Calculated properties

Within harmonic transition-state theory on optB88-vdW//rev-vdW-DF2, the reaction Mo(N(CH3)2)* → Mo(CH3NCH2)* + H* on Mo/Si-terminated tetragonal MoSi2(110) (remark: the same calculation in rev-vdW-DF2 missed its lab check on barriers; the barrier may be too low, as DFT didn't follow the whole path) is found to have a decadic logarithm of the forward rate coefficient in s⁻¹ at 200 °C of 6.9, a decadic logarithm of the forward rate coefficient in s⁻¹ at 300 °C of 7.9, a decadic logarithm of the forward rate coefficient in s⁻¹ at 400 °C of 8.7 and a log10(k_rev/s⁻¹) at 300 °C, per site at unit coverages of 10.5. Within harmonic transition-state theory on r2SCAN+rVV10//rev-vdW-DF2, Mo(CH2CHCHCH2)2* dissociation into Mo(CH2CHCHCH2)* and CH2CHCHCH2* on Mo(110) (remark: the same calculation in rev-vdW-DF2 missed its lab check on barriers; the barrier may be too low, as DFT didn't follow the whole path; the barrier may be far too high, as the path may not begin at the reactant's lowest pose) is found to have a decadic logarithm of the forward rate coefficient in s⁻¹ at 200 °C of 4.7, a decadic logarithm of the forward rate coefficient in s⁻¹ at 300 °C of 6.1, a decadic logarithm of the forward rate coefficient in s⁻¹ at 400 °C of 7.1 and a log10(k_rev/s⁻¹) at 300 °C, per site at unit coverages of 4.7. Within harmonic transition-state theory on rev-vdW-DF2, the reaction CH3CH2CH2CH* → CH3CH2CH2C* + H* on Pt(111) (remark: this method missed its lab check on barriers) is found to have a decadic logarithm of the forward rate coefficient in s⁻¹ at 200 °C of 11.3, a decadic logarithm of the forward rate coefficient in s⁻¹ at 300 °C of 11.5, a decadic logarithm of the forward rate coefficient in s⁻¹ at 400 °C of 11.7 and a log10(k_rev/s⁻¹) at 300 °C, per site at unit coverages of 3.6. the reaction Si3H8* → SiH3SiH2* + SiH3* on Ni-terminated δ-Ni2Si(100) (axes b < a < c) precovered with 5.7 CO per nm² (1.05 nm² cell) was studied in harmonic transition-state theory on RPBE//rev-vdW-DF2 (remark: the layer rearranges into a higher form than its reference, and a lower one may exist; it may split as it lands; the barrier may be too high, as the path starts above the reactants' lowest state), where its decadic logarithm of the forward rate coefficient in s⁻¹ at 200 °C equals -3.3, its decadic logarithm of the forward rate coefficient in s⁻¹ at 300 °C equals -0.7 and its decadic logarithm of the forward rate coefficient in s⁻¹ at 400 °C equals 1.1. the reaction Ru(acac)2(CO)2* → Ru(acac)2(CO)* + CO* on Ru(0001) precovered with 5.7 CO per nm² (1.59 nm² cell, acac: acetylacetonate) was studied in harmonic transition-state theory on rev-vdW-DF2 (remark: this method missed its lab check on clean surfaces' barriers; may be too fast, as any rise to the separated fragments isn't counted), where its decadic logarithm of the forward rate coefficient in s⁻¹ at 200 °C equals 9.6, its decadic logarithm of the forward rate coefficient in s⁻¹ at 300 °C equals 10.3 and its decadic logarithm of the forward rate coefficient in s⁻¹ at 400 °C equals 10.7. Within harmonic transition-state theory on RPBE//rev-vdW-DF2, the reaction Al(acac)(CH3)2* → Al(acac)(CH3)* + CH3* on Al/Ru-terminated RuAl(110) (acac: acetylacetonate) is found to have a decadic logarithm of the forward rate coefficient in s⁻¹ at 200 °C of 12.1, a decadic logarithm of the forward rate coefficient in s⁻¹ at 300 °C of 12.2, a decadic logarithm of the forward rate coefficient in s⁻¹ at 400 °C of 12.2, a log10(k_rev/s⁻¹) at 300 °C, per site at unit coverages of 11.9 and a log10 of the reactive sticking probability at 300 °C of -9.0. Within harmonic transition-state theory on RPBE//rev-vdW-DF2, Al–N(CH3)2 bond cleavage in Al(N(CH3)2)2Cl* giving Al(N(CH3)2)Cl* + N(CH3)2* on the Al termination of NiAl(100) is found to have a decadic logarithm of the forward rate coefficient in s⁻¹ at 200 °C of 6.2, a decadic logarithm of the forward rate coefficient in s⁻¹ at 300 °C of 7.5, a decadic logarithm of the forward rate coefficient in s⁻¹ at 400 °C of 8.4, a log10(k_rev/s⁻¹) at 300 °C, per site at unit coverages of 5.0 and a log10 of the reactive sticking probability at 300 °C of 0.0. adsorbed CH3CH2OH → adsorbed CH3CH2O + adsorbed H on Ir(111) bearing 2.5 Me-amd ligands per nm² (1.61 nm² cell, Me-amd: N,N'-dimethylacetamidinate) was studied in harmonic transition-state theory on optB88-vdW//rev-vdW-DF2 (remark: the same calculation in rev-vdW-DF2 missed its lab check on clean surfaces' barriers), where its decadic logarithm of the forward rate coefficient in s⁻¹ at 200 °C equals 6.1, its decadic logarithm of the forward rate coefficient in s⁻¹ at 300 °C equals 7.2, its decadic logarithm of the forward rate coefficient in s⁻¹ at 400 °C equals 7.9 and its log10(k_rev/s⁻¹) at 300 °C, per site at unit coverages equals 8.3. Within harmonic transition-state theory on optB88-vdW//rev-vdW-DF2, the reaction Al(CH3)2(Cp)* → Al(CH3)2* + (Cp)* on Al/Cu-terminated θ-CuAl2(101) (remark: the same calculation in rev-vdW-DF2 missed its lab check on barriers) is found to have a decadic logarithm of the forward rate coefficient in s⁻¹ at 200 °C of 9.3, a decadic logarithm of the forward rate coefficient in s⁻¹ at 300 °C of 10.0, a decadic logarithm of the forward rate coefficient in s⁻¹ at 400 °C of 10.5, a log10(k_rev/s⁻¹) at 300 °C, per site at unit coverages of 8.5 and a log10 of the reactive sticking probability at 300 °C of 0.0. Within harmonic transition-state theory on r2SCAN+rVV10//rev-vdW-DF2, the elementary step CH3O* → CH3* + O* at the Hf/N-terminated (100) surface of HfN (remark: the same calculation in rev-vdW-DF2 missed its lab check on barriers) is found to have a decadic logarithm of the forward rate coefficient in s⁻¹ at 200 °C of -8.6, a decadic logarithm of the forward rate coefficient in s⁻¹ at 300 °C of -5.0, a decadic logarithm of the forward rate coefficient in s⁻¹ at 400 °C of -2.4 and a log10(k_rev/s⁻¹) at 300 °C, per site at unit coverages of -12.5. the reaction Co(CH2CHCH2)(CO)3* → Co(CH2CHCH2)(CO)2* + CO* on Si-terminated CoSi2(111) precovered with 16.1 Si per nm² (1.49 nm² cell) was studied in harmonic transition-state theory on r2SCAN+rVV10//rev-vdW-DF2 (remark: the same calculation in rev-vdW-DF2 missed its lab check on clean surfaces' barriers; the barrier may be too high, as the path starts above the reactants' lowest state; only an estimate, as no saddle converged; may be too fast, as any rise to the separated fragments isn't counted), where its decadic logarithm of the forward rate coefficient in s⁻¹ at 200 °C equals 4.2, its decadic logarithm of the forward rate coefficient in s⁻¹ at 300 °C equals 6.1, its decadic logarithm of the forward rate coefficient in s⁻¹ at 400 °C equals 7.4 and its log10 of the reactive sticking probability at 300 °C equals -2.0. Ni(PF3)4* → Ni(PF3)3* + PF3* on I-precovered (3.9 nm⁻²) Ni/Si-terminated NiSi(111) (1.54 nm² cell) was studied in harmonic transition-state theory on optB88-vdW//rev-vdW-DF2 (remark: the same calculation in rev-vdW-DF2 missed its lab check on clean surfaces' barriers; may be too fast, as any rise to the separated fragments isn't counted), where its decadic logarithm of the forward rate coefficient in s⁻¹ at 200 °C equals 3.5, its decadic logarithm of the forward rate coefficient in s⁻¹ at 300 °C equals 5.4, its decadic logarithm of the forward rate coefficient in s⁻¹ at 400 °C equals 6.7 and its log10 of the reactive uptake coefficient at 300 °C, excluding site blocking by the layer equals -5.1.